r²SCAN predicts that CsSc5S8 [C2/m, no. 12] has a mass density of 3.15 g/cc, an energy above the lowest-energy combination of other phases of -5 meV atom⁻¹ and a cohesion energy of 5.35 eV per atom.
r²SCAN predicts that AgAuF4 (silver tetrafluoroaurate) [C2/m, no. 12] has a mass density of 6.49 g/cc, an energy above the lowest-energy combination of other phases of 35 meV atom⁻¹ and a cohesion energy of 2.89 eV per atom.
r²SCAN predicts that CuMnO3F [Imma, no. 74] has a mass density of 5.41 g/cc, an energy above the lowest-energy combination of other phases of 103 meV atom⁻¹, a cohesion energy of 4.24 eV per atom and an electronic density of states at the Fermi level N(EF) of 0.08 per eV per atom.
r²SCAN+U predicts that Li15Mn7SbO24 [C2, no. 5] has a mass density of 4.10 g/cc and an energy above the lowest-energy combination of other phases of 19 meV atom⁻¹.
r²SCAN+rVV10 gives Na5TlSe4 [I222, no. 23] a mass density of 3.85 g/cc, an energy above the lowest-energy combination of other phases of 46 meV atom⁻¹ and a cohesion energy of 2.89 eV per atom.
r²SCAN+rVV10 gives TlAgSe [F-43m] a mass density of 8.55 g/cc, an energy above the lowest-energy combination of other phases of 145 meV atom⁻¹ and a cohesion energy of 2.90 eV per atom. Experimentally, TlAgSe (TiNiSi type, Pnma) has a density of 8.93 g/cm³ (X-ray diffraction).
GGA-PBE predicts that K2NiAs2 [I41/amd] has a mass density of 3.44 g/cc, an energy above the lowest-energy combination of other phases of 81 meV atom⁻¹ and a cohesion energy of 2.83 eV per atom.
r²SCAN gives NiTeS [C2/m, no. 12] a mass density of 6.21 g/cc, an energy above the lowest-energy combination of other phases of 70 meV atom⁻¹, a cohesion energy of 3.56 eV per atom and an electronic density of states at the Fermi level N(EF) of 0.47 per eV per atom.
GGA-PBE gives MgHf3ReRh3 [R3m, no. 160] a mass density of 12.90 g/cc, an energy above the lowest-energy combination of other phases of 33 meV atom⁻¹, a cohesion energy of 6.43 eV per atom and an electronic density of states at the Fermi level N(EF) of 0.35 per eV per atom.
GGA-PBE predicts that BiVO4 (bismuth vanadate) [I4/mcm, no. 140] has a mass density of 6.86 g/cc, an energy above the lowest-energy combination of other phases of 126 meV atom⁻¹ and a cohesion energy of 5.25 eV per atom. Experiment gives BiVO4 (pucherite, Pbcn) a density of 6.57 g/cm³ (calculated from X-ray cell).
r²SCAN+rVV10 gives FeCH3PO3·H2O [Pc, no. 7] a mass density of 2.41 g/cc, an energy above the lowest-energy combination of other phases of 46 meV atom⁻¹ and a cohesion energy of 4.44 eV per atom.
r²SCAN+rVV10 gives defect stannite ZnIn2Se4 [I-42m] a mass density of 5.39 g/cc, an energy above the lowest-energy combination of other phases of -18 meV atom⁻¹ and a cohesion energy of 3.28 eV per atom. In the lab, ZnIn2Se4 (defect chalcopyrite, I-4) shows a density of 5.44 g/cm³.
r²SCAN gives Fe2CuAl5 [Pnnm, no. 58] a mass density of 4.27 g/cc, an energy above the lowest-energy combination of other phases of 150 meV atom⁻¹, a cohesion energy of 4.00 eV per atom and an electronic density of states at the Fermi level N(EF) of 0.16 per eV per atom.
r²SCAN+U gives Sr2VWO6 [I4/m, no. 87] a mass density of 6.82 g/cc and an energy above the lowest-energy combination of other phases of -19 meV atom⁻¹.
r²SCAN+U predicts that CsMoF4 [P4/mmm, no. 123] has a mass density of 4.37 g/cc and an energy above the lowest-energy combination of other phases of 17 meV atom⁻¹.
r²SCAN+rVV10 predicts that NaAgThS3 [C2/m] has a mass density of 5.55 g/cc, an energy above the lowest-energy combination of other phases of 52 meV atom⁻¹ and a cohesion energy of 4.83 eV per atom.